DFT results

| crystal | system | functional | remark | result |
|---|---|---|---|---|
| GaAs(110) with adsorbed OH (one per top Ga) and H (one per top As) | reaction O-H* + ZnEt2 → O-ZnEt* + C2H6 (first ligand exchange), 1.35 nm² slab cell | transition-state theory on rev-vdW-DF2//r²SCAN+rVV10 | r2SCAN+rVV10 missed its lab check on barriers | log10 of the rate constant of crossing the barrier in s⁻¹ (from the adsorbed state, 300 °C) 6.1; log10 of the rate constant of crossing the barrier in s⁻¹ (from the adsorbed state, 400 °C) 7.0 |
| α-cristobalite SiO2(101) with a single-silanol density of 4.9 nm⁻² | reaction O-H* + SiHMe3 → O-SiMe3* + H2 (first ligand exchange), periodic cell with a 1.63 nm² cross section | transition-state theory on HSE06-D3(BJ)//r²SCAN+rVV10 with a ωB97M-V cluster correction | r2SCAN+rVV10 missed its lab check on barriers | log10 of the rate constant of crossing the barrier in s⁻¹ (from the adsorbed state, 300 °C) -2.7; log10 of the rate constant of crossing the barrier in s⁻¹ (from the adsorbed state, 400 °C) -0.6 |
| otherwise clean silicon(001)-2×1, strained by −3.0% in-plane | reaction SiH3* → SiH2* + H* (decomposition of an adsorbed fragment; the group's H moves to a surface Si atom that is three or more bonds from its site, and its Si atom bonds to a surface Si atom that is two bonds from its site) at the two atoms of one dimer (Si-SiH3 and Si-H), 2.22 nm² slab cell | transition-state theory on HSE06-D3(BJ)//r²SCAN+rVV10 | r2SCAN+rVV10 missed its lab check on barriers; a state with two lone dangling bonds may have a lower, spin-polarized form | log10 of the rate constant of crossing the barrier in s⁻¹ (400 °C) 4.9; log10 of the rate constant of crossing the barrier in s⁻¹ (600 °C) 6.5; log10 of the rate constant of crossing the barrier in s⁻¹ (800 °C) 7.5; log10 of the rate constant of crossing the barrier in s⁻¹ (1000 °C) 8.2 |
| otherwise clean InN(10-10) surface | reaction NH2* → NH* + H* (decomposition of an adsorbed fragment; the group's H moves to a surface N atom that is three or more bonds from its site, and its N atom bonds to a surface In atom that is two bonds from its site) at two bonded surface atoms (In-NH2 and N-H), 1.61 nm² slab cell | transition-state theory on RPBE//r²SCAN+rVV10 | r2SCAN+rVV10 missed its lab check on barriers; the surface rearranged as it relaxed | log10 of the rate constant of crossing the barrier in s⁻¹ (400 °C) 2.8; log10 of the rate constant of crossing the barrier in s⁻¹ (550 °C) 4.6; log10 of the rate constant of crossing the barrier in s⁻¹ (700 °C) 5.9 |
| uncovered TiN(100) surface | reaction AlMe2(OiPr) → AlMe(OiPr)* + Me* (dissociative adsorption), 1.16 nm² slab cell | transition-state theory on rev-vdW-DF2//r²SCAN+rVV10 | r2SCAN+rVV10 missed its lab check on barriers; its electronic state is in doubt | log10 of the rate constant of crossing the barrier in s⁻¹ (from the adsorbed state, 100 °C) -12.0; log10 of the rate constant of crossing the barrier in s⁻¹ (from the adsorbed state, 200 °C) -6.6; log10 of the rate constant of crossing the barrier in s⁻¹ (from the adsorbed state, 300 °C) -3.1; log10 of the rate constant of crossing the barrier in s⁻¹ (from the adsorbed state, 400 °C) -0.6 |
| amorphous AlOF | ligand transfer F* + Ga(CH3)3 → CH3* + GaF(CH3)2, which hands CH3 to a top Al atom (originally bonded to 4 F and 2 O), lateral cell area of 1.39 nm² | transition-state theory on ωB97M-V//r²SCAN+rVV10 | r2SCAN+rVV10 missed its lab check on barriers; a higher saddle may lie on the way; a lower path may exist; one site of one small amorphous model; the barrier may be largely the molecule's release from another site; the products lie above the transition state; the starting site has a lower form | log10 of the rate constant of crossing the barrier in s⁻¹ (from the adsorbed state, 150 °C) 1.3; log10 of the rate constant of crossing the barrier in s⁻¹ (from the adsorbed state, 250 °C) 3.3; log10 of the rate constant of crossing the barrier in s⁻¹ (from the adsorbed state, 350 °C) 4.7 |
| hydroxylated α-Al2O3(0001), with 15.3 bridging OH per nm² | reaction O-H* + (O)2SiCl2* → (O)3SiCl* + HCl (later ligand exchange; following O-H* + SiCl4 → O-SiCl3* + HCl and then O-H* + O-SiCl3* → (O)2SiCl2* + HCl; the grafted Si is bonded to two O of the surface), periodic cell with a 1.37 nm² cross section | transition-state theory on r²SCAN+rVV10 | this method missed its lab check on barriers; the products lie above the transition state | log10 of the rate constant of crossing the barrier in s⁻¹ (100 °C) 7.2; log10 of the rate constant of crossing the barrier in s⁻¹ (200 °C) 8.4; log10 of the rate constant of crossing the barrier in s⁻¹ (300 °C) 9.1; log10 of the rate constant of crossing the barrier in s⁻¹ (400 °C) 9.6 |
| hydroxylated monoclinic HfO2(-111), with 2.3 terminal OH and 2.3 bridging OH per nm² | reaction O-H* + Fe(iPr-amd)2 → O-Fe(iPr-amd)* + HiPr-amd (first ligand exchange; iPr-amd = N,N'-diisopropylacetamidinato), 1.31 nm² cell | transition-state theory on HSE06-D3(BJ)//r²SCAN+rVV10 | r2SCAN+rVV10 missed its lab check on barriers; crowded by its periodic images; the products lie above the transition state | log10 of the rate constant of crossing the barrier in s⁻¹ (from the adsorbed state, 100 °C) 7.2; log10 of the rate constant of crossing the barrier in s⁻¹ (from the adsorbed state, 200 °C) 8.4; log10 of the rate constant of crossing the barrier in s⁻¹ (from the adsorbed state, 300 °C) 9.3; log10 of the rate constant of crossing the barrier in s⁻¹ (from the adsorbed state, 400 °C) 9.8 |
| adsorbate-free W(110) | reaction Et* + H* → C2H6 (ligand's removal by adsorbed hydrogen; following C2H6 → Et* + H*), 1.13 nm² slab cell | transition-state theory on rev-vdW-DF2//r²SCAN+rVV10 | not checked against measurements | log10 of the rate constant of crossing the barrier in s⁻¹ (100 °C) -5.1; log10 of the rate constant of crossing the barrier in s⁻¹ (200 °C) -0.9; log10 of the rate constant of crossing the barrier in s⁻¹ (300 °C) 1.8; log10 of the rate constant of crossing the barrier in s⁻¹ (400 °C) 3.8 |
| otherwise clean GaSb(110) surface | reaction AsH2* → AsH* + H* (decomposition of an adsorbed fragment; the group's H moves to a surface Sb atom that is three or more bonds from its site, and its As atom bonds to a surface Ga atom that is two bonds from its site) at two bonded surface atoms (Ga-AsH2 and Sb-H), 1.58 nm² slab cell | transition-state theory on RPBE//r²SCAN+rVV10 | r2SCAN+rVV10 missed its lab check on barriers; the surface rearranged as it relaxed | log10 of the rate constant of crossing the barrier in s⁻¹ (400 °C) 1.0; log10 of the rate constant of crossing the barrier in s⁻¹ (550 °C) 3.0; log10 of the rate constant of crossing the barrier in s⁻¹ (700 °C) 4.4 |
| β-Si3N4(0001) substrate with reactive-site densities of 6.0 NH2/nm² and 6.0 NH/nm² | reaction N-H* + FeCp2 → N-Fe(C5H5)* + CpH (first ligand exchange), 1.50 nm² slab cell | transition-state theory on r²SCAN+rVV10 | this method missed its lab check on barriers; a spin crossing wasn't calculated; its electronic state is in doubt | log10 of the rate constant of crossing the barrier in s⁻¹ (from the adsorbed state, 100 °C) -22.8; log10 of the rate constant of crossing the barrier in s⁻¹ (from the adsorbed state, 200 °C) -15.1; log10 of the rate constant of crossing the barrier in s⁻¹ (from the adsorbed state, 300 °C) -10.1; log10 of the rate constant of crossing the barrier in s⁻¹ (from the adsorbed state, 400 °C) -6.6 |
| adsorbate-free Nb(110) | reaction N2H4 → NH2* + NH2* (dissociative adsorption), 1.23 nm² slab cell | transition-state theory on rev-vdW-DF2//r²SCAN+rVV10 | r2SCAN+rVV10 missed its lab check on barriers | log10 of the rate constant of crossing the barrier in s⁻¹ (from the adsorbed state, 100 °C) 10.0; log10 of the rate constant of crossing the barrier in s⁻¹ (from the adsorbed state, 200 °C) 10.6; log10 of the rate constant of crossing the barrier in s⁻¹ (from the adsorbed state, 300 °C) 11.0; log10 of the rate constant of crossing the barrier in s⁻¹ (from the adsorbed state, 400 °C) 11.3 |
| hydroxylated anatase TiO2(001), OH_t density = 4.7 nm⁻² (t = terminal) | reaction OH* + MeOH → OMe* + H2O (surface group's replacement), 1.28 nm² slab cell | transition-state theory on HSE06-D3(BJ)//r²SCAN+rVV10 | not checked against measurements | log10 of the rate constant of crossing the barrier in s⁻¹ (from the adsorbed state, 300 °C) 8.1; log10 of the rate constant of crossing the barrier in s⁻¹ (from the adsorbed state, 400 °C) 8.8 |
| Ge(100)-(2×1) passivated with one Cl per dimer atom (two per dimer) | etch step (*Ge)GeCl3 + Br(g) → *Ge• + GeBrCl3(g) (Br• breaking the last Ge-Ge back bond; once the site has reacted with 2 Cl2), lateral cell area of 1.28 nm² | transition-state theory on HSE06-D3(BJ)//r²SCAN+rVV10 with a ωB97M-V cluster correction | r2SCAN+rVV10 missed its lab check on barriers; includes the strain of a crowded layer; semilocal DFT tends to lower or remove radicals' barriers | log10 of the rate constant of crossing the barrier in s⁻¹ (from the adsorbed state, 25 °C) 2.1; log10 of the rate constant of crossing the barrier in s⁻¹ (from the adsorbed state, 250 °C) 6.6 |
| Ru(10-10) with a terrace Cl density of 1.1 per nm² | etch step *RuO + *Cl → RuOCl(g) (the Ru is an adatom, and takes Cl from the terrace), lateral cell area of 0.92 nm² | transition-state theory on rev-vdW-DF2//r²SCAN+rVV10 | not checked against measurements; its electronic state is in doubt; r2SCAN+rVV10's magnetism here may be an artefact; the products lie above the transition state; the saddle may be that of another motion | log10 of the rate constant of crossing the barrier in s⁻¹ (25 °C) 5.1; log10 of the rate constant of crossing the barrier in s⁻¹ (250 °C) 8.4; log10 of the rate constant of crossing the barrier in s⁻¹ (600 °C) 10.1 |
| otherwise clean AlAs(110) surface | reaction Ga(C2H5)2* → GaC2H5* + H* + C2H4(g) (β-hydride elimination; the group's β H atom goes to a surface Al atom that is three or more bonds from its site) at two bonded surface atoms (Al-H and As-Ga(C2H5)2), 1.36 nm² slab cell | transition-state theory on HSE06-D3(BJ)//r²SCAN+rVV10 | not checked against measurements; the products lie above the transition state | log10 of the rate constant of crossing the barrier in s⁻¹ (400 °C) 2.9; log10 of the rate constant of crossing the barrier in s⁻¹ (550 °C) 4.7; log10 of the rate constant of crossing the barrier in s⁻¹ (700 °C) 5.9 |